- Sc<sub>2</sub>Se<sub>2</sub>Te, As substituting for Te in a sheet, 1/7 substitution: DFT (PBEsol) work function φ 6.04 eV
- SnGe (R-3m), (11-20) surface, 8.8 Å film, hydrogen-capped: BLYP (remark: doubtful: it includes the strain energy of another functional's geometry) surface energy γ relative to the bulk crystal and gas-phase H<sub>2</sub> 0.269 J/m^2
- orthorhombic Ti<sub>2</sub>TaVSi<sub>4</sub> (Pmmm): AM05 mean atomic volume 14.0 Å³/atom
- trigonal ZrSeTe (P3m1), 2D sheet, 2L: PBE+D3(BJ) cleavage energy E<sub>cl</sub> 0.51 J/m^2
- Hf3Co2RuB3 (Amm2): DFT (PBEsol) ΔE<sub>mix</sub> vs. P-62m HfRuB and P-62m HfCoB 9.309 meV/atom
- monoclinic Hf<sub>2</sub>ZrSe<sub>6</sub> (C2/m), 2D sheet, 1 monolayer: PET-MAD-S 1.6+D3(BJ) (machine-learned potential) cleavage energy E<sub>cl</sub> 0.34 J/m^2
- CdYO2Br (P21/m): DFT (PBEsol) ΔH<sub>f</sub> -2.20 eV atom⁻¹
- quaternary Heusler VFeCoAl (F-43m), (110) surface, 4.0 Å film: AM05 magnetic moment per atom 0.00 μB/atom
- TiTaSi4 (Amm2), (010) surface, 7.1 Å film: r2SCAN meta-GGA density of states N(E) averaged over approximately E<sub>F</sub> ± 0.2 eV 0.405 states/eV per atom
- MnP-type CrP (Pnma), (010) surface, 7.5 Å film: DFT (PBEsol) (remark: doubtful) work function φ 4.59 eV
- trigonal ordered AlSe<sub>0.75</sub>S<sub>0.25</sub> (P3m1), neutral Al vacancy defect (site 3 of 4), 32-atom supercell: PBE+D3(BJ) average nearest-neighbor outward relaxation at the defect site -0.668 Å, maximum host-atom displacement 1.224 Å
- monoclinic InGaAlN<sub>3</sub> (P2<sub>1</sub>): r2SCAN meta-GGA (remark: doubtful: it includes the strain energy of another functional's geometry) ΔH<sub>f</sub> -0.75 eV atom⁻¹
- Hf4PdCd (C2/m): r2SCAN meta-GGA calculated energy gap 0.00 eV
- Ge (Ia-3): DFT (PBEsol) unit-cell edge length a 6.948 Å, density 5.753 g/cm³, average nearest-neighbor distance 2.459 Å, shortest distance between non-H atoms 2.459 Å [expt.: a = 6.932 Å (BC8, 298 K, metastable, recovered from high pressure, powder X-ray diffraction), density 5846 kg/m³ (δ, cubic, metastable, decompressed from high pressure)]
- t-ZrO<sub>2</sub>: DFT (PBE) calculated energy gap 4.08 eV [expt.: band gap 5.8 eV (tetragonal)]
- HgTe, (110) slab, film thickness ~7 Å: HSE06@PBE electron affinity χ 4.06 eV
- orthorhombic ordered Zr<sub>0.5</sub>Ti<sub>0.5</sub>O<sub>2</sub> (P2<sub>1</sub>2<sub>1</sub>2), (001) surface plane, thickness t = 11.4 Å: PBE+U electron affinity χ 1.95 eV
- rhombohedral ordered AlSe<sub>0.5</sub>S<sub>0.5</sub> (R3m), 2D sheet, 3L: DFT (PBEsol) (remark: doubtful) electron affinity χ 4.16 eV
- BaTiSi3O9 (P-6c2): WC calculated largest E<sub>g</sub> near the Fermi energy 3.246 eV, calculated HOMO-LUMO gap 3.246 eV
- BN (P-6m2), sheet, 5 layers: HSE06 hybrid DFT ionisation energy 6.60 eV
- monoclinic GeSi<sub>2</sub>N<sub>4</sub> (Pm), neutral N vacancy defect (site 5 of 8), 28-atom supercell: DFT (PBEsol) (remark: doubtful) net μ<sub>spin</sub> per cell 0.397 μB, highest spin moment of any atom 0.086 μB
- 1T-HfS2 (P-3m1), La substituting for Hf, 1 in 9: PBE+D3(BJ) unit-cell edge length a 3.673 Å, unit-cell parameter c 5.586 Å, avg. dopant–NN distance (6 neighbors) 2.841 Å, relative change in mean atomic volume 1.076 %
- orthorhombic Ag<sub>2</sub>PdO<sub>2</sub> (Immm), (010) surface plane, thickness t = 9.1 Å: DFT (PBEsol) work function φ 4.92 eV
- monoclinic Si<sub>5</sub>C<sub>3</sub>Sn<sub>2</sub> (Cm): PET-OMat-S (machine-learned potential) ΔH<sub>f</sub> 0.29 eV atom⁻¹
- Si<sub>2</sub>Ge<sub>2</sub>H, 2D sheet, F substituted for the outermost H atoms: DFT-LDA electron affinity χ 7.04 eV
- orthorhombic Ni<sub>3</sub>Pd (Pmmn), (100) surface plane, thickness t = 8.4 Å: DFT (PBE) average nearest-neighbor distance 2.513 Å, distance between the top and bottom atomic planes of the slab 6.447 Å, minimum nearest-neighbour distance 2.489 Å
- rock-salt HfN (Fm-3m), (001) surface plane, thickness t = 11.3 Å: DFT (PBE) average nearest-neighbor distance 2.237 Å, distance between the top and bottom atomic planes of the slab 9.287 Å, minimum nearest-neighbour distance 2.180 Å
- tetragonal WMoC (I-4m2): PET-MAD-S 1.6 (machine-learned potential) ΔH<sub>f</sub> -0.02 eV atom⁻¹
- ilmenite-type LiTaO<sub>3</sub>, neutral Li interstitial, relative to the pure elements, supercell of 40 atoms: DFT (PBE) ΔE<sub>f</sub> 0.07 eV
- orthorhombic Co<sub>3</sub>Cu<sub>2</sub> (Immm): r2SCAN meta-GGA density of states N(E) averaged over approximately E<sub>F</sub> ± 0.2 eV 0.873 states/eV per atom, spin polarization near the Fermi level -66.51 %, highest spin moment of any atom 1.900 μB
- Al2PAs (R3m), neutral Al interstitial, 28-atom cell, from the pure elements: DFT (PBE) ΔE<sub>f</sub> 3.44 eV
- In4HfGeSi2O14 (Cm): r2SCAN meta-GGA conduction-band effective mass 0.36 m_0